r2SCAN run on Y2AlGe3 [Pnma] finished: shear modulus = 44 GPa, elastic modulus (E) = 110 GPa
r²SCAN+U run on CaNi(CO3)2 [R-3] finished: shear modulus = 47 GPa, elastic modulus (E) = 124 GPa
r2SCAN run on Zr3WN6 [Cmc2_1] finished: shear modulus = 81 GPa, elastic modulus (E) = 213 GPa
r2SCAN run on BaSn2P2 [P4_2mc] finished: shear modulus = 17 GPa, elastic modulus (E) = 45 GPa
r²SCAN+rVV10 run on CuAlTe2 [I-42d] finished: shear modulus = 27 GPa, elastic modulus (E) = 70 GPa
r2SCAN run on Ti3Ta2C4 [C2/m] finished: shear modulus = 165 GPa, elastic modulus (E) = 400 GPa
r2SCAN run on B20 MnSi [P213] finished: shear modulus = 106 GPa, elastic modulus (E) = 268 GPa
r2SCAN run on YPd2Al [P6_3/mmc] finished: shear modulus = 39 GPa, elastic modulus (E) = 105 GPa
r2SCAN run on BaMg2O3 [P-3m1] finished: shear modulus = 60 GPa, elastic modulus (E) = 153 GPa
r²SCAN+rVV10 run on Mg2TeS [I-42d] finished: shear modulus = 16 GPa, elastic modulus (E) = 44 GPa
r2SCAN run on ilmenite NiTiO3 [R-3] finished: shear modulus = 92 GPa, elastic modulus (E) = 239 GPa
r2SCAN run on SrLaGaO4 [P212121] finished: shear modulus = 41 GPa, elastic modulus (E) = 109 GPa
r2SCAN run on NiRh2 [Immm] finished: shear modulus = 114 GPa, elastic modulus (E) = 295 GPa
r2SCAN run on Ni7Si3 [C2/m] finished: shear modulus = 77 GPa, elastic modulus (E) = 206 GPa
r2SCAN run on Cu2BeGeS4 [I-42m] finished: shear modulus = 44 GPa, elastic modulus (E) = 113 GPa
r²SCAN+rVV10 run on GaAl4Sb5 [Imm2] finished: shear modulus = 33 GPa, elastic modulus (E) = 82 GPa